Within HSE, SrLaAu2P2 [No. 164] (uniaxial strain ∥ [11-20]: -3.6%) is found to have a lowest optical phonon at the zone centre (negative if imaginary) of 63.98 cm⁻¹. In5N4As [No. 44] was studied in PET-OMat-S (machine-learned potential), where its lowest optical phonon at the zone centre (negative if imaginary) equals 57.67 cm⁻¹. Sn2OFBr [No. 67] was studied in r²SCAN, where its lowest optical phonon at the zone centre (negative if imaginary) equals -33.32 cm⁻¹, its mean electronic relative permittivity equals 5.562 and its long-wavelength refractive index (mean over directions) equals 2.358. BN [No. 187] (-4.5% [1-100] uniaxial strain, lateral dimensions fixed) was studied in rev-vdW-DF2, where its lowest optical phonon at the zone centre (negative if imaginary) equals 44.30 cm⁻¹.